DFT results

rVV10 run on hexagonal NbSnS2Se2 [#187], at 1 GPa finished: mean density of states in a window of roughly ±0.2 eV centred on E_F = 0.621 states/eV per atom
r2SCAN+D3(BJ) run on rhombohedral ThOHF [#166] finished: formation energy per atom = -2.99 eV/atom
PBEsol run on orthorhombic sulfur dioxide (SO2) [#43] finished: minimum optical phonon frequency ω_min at the Γ point (imaginary modes negative) = 50.58 cm⁻¹
PBEsol run on Y2PtCu [Fm-3m] finished: C44 = 40.98 GPa, Voigt-Reuss-Hill Poisson ratio ν_VRH = 0.331, speed of sound (longitudinal, polycrystalline) = 4.133 km/s, transverse wave speed c_T in a polycrystalline solid = 2.077 km/s, Debye temperature (elastic) = 254.2 K
WC run on Mg2ZnCdTe4 [Pm], +2.4% biaxial strain in the (001) plane finished: computed VBM–CBM gap = 1.15 eV
HSE06 run on monoclinic ZnPb3Sn2Te6 [#12] finished: computed VBM–CBM gap = 0.50 eV
SCAN+rVV10 run on MnAl [Pm-3m], +2% biaxial strain in the (111) plane finished: volume = 14.2 Å³ per atom
PBEsol+DMFT run on tetragonal Co2ZrGe2 [#139] finished: largest local d moment surviving at long times in the paramagnet = 0.190 μ_B, largest instantaneous d-electron local moment = 1.392 μ_B, mass enhancement factor = 1.322